Q: What does r2SCAN+U give for SrW<sub>2</sub>O<sub>6</sub> in C2/m, no. 12 (300 K)?
A: The lattice thermal conductivity (κ<sub>l</sub>) along [100] is 5.2 W/(m K), the LTC along the b-axis is 5.8 W/(m K) and the κ<sub>L</sub> along c is 3.1 W/(m K).